DFT results

Formula & Symmetry & Theory & Remark & ΔH_mix relative to Cs3Sb (Fm-3m) and Cs3Bi (Fm-3m) [meV per atom] \\
\hline
Cs12BiSb3 & Pm-3m & DFT (PBE) & doubtful: the cell and its end members may not have kept one structure & 0.511 \\